DFT results

Within r²SCAN, YZrNi2Si2 in P-6m2 is found to have a ρ(300 K) for 8 nm × 8 nm wire from r2SCAN of 39.5 μΩ cm.
Within r2SCAN+rVV10, MoTcBr7 in P21/m is found to have a maximum magnetic moment on an individual atom of 1.98 μ_B and a saturation magnetisation μ_0M_s of 0.00 T.
Within r2SCAN+rVV10, monoclinic BiPtAlSe4 in Pm is found to have an average volume per atom of 23.1 Å³/atom.
Within r2SCAN+rVV10, monoclinic Cu5Se3 in P21 is found to have an average volume per atom of 16.7 Å³/atom.
Within r2SCAN+rVV10, monoclinic niobium monoselenide in C2/m is found to have an E_f of -0.86 eV per atom.
monoclinic ScMn3P3 in P21/m was studied in r2SCAN+rVV10, where its maximum magnetic moment on an individual atom equals 3.13 μ_B, its saturation magnetisation μ_0M_s equals 0.00 T, its absolute spin polarisation at the Fermi level equals 0.00 % and its ferromagnetic stabilization energy relative to the lowest competing magnetic order equals -169 meV per magnetic atom.
NiCoSe4 in P2/m (double counting: fixed, bands: r2scan, kelvin: 600) was studied in r2SCAN+DMFT at 600 K with a fixed double counting, where its DMFT magnetic-ion character of the band-edge states (lesser of the two edge values, 0 if there is no gap or a broad band defines it) equals 0.00 %.
Within r2SCAN+rVV10, monoclinic InAlSe2S in C2/m is found to have a magnetization M of 0.00 Bohr magnetons per atom.
Within r2SCAN+rVV10, monoclinic BiGaZrO5 in Cc is found to have an E_f of -2.49 eV per atom.
Within PBEsol+DMFT at 600 K with a fixed double counting, orthorhombic Ti2Mn2FeAl in Cmcm (double counting: fixed, bands: pbesol, kelvin: 600) is found to have a DMFT magnetic-ion character of the band-edge states (lesser of the two edge values, 0 if there is no gap or a broad band defines it) of 0.00 %.
Within r2SCAN with spin-orbit coupling, self-consistent, hexagonal Hf2VMn3 in P63/mmc is found to have a MCA constant K from self-consistent r2SCAN calculations of 6.89 MJ/m³ and a magnetocrystalline anisotropy energy per magnetic site in r2SCAN with self-consistent spin-orbit coupling of 0.989 meV.
Within r²SCAN, monoclinic Sr2NbMoO6 in P21/c is found to have an elastic shear modulus of 83 GPa and a tensile modulus of 215 GPa.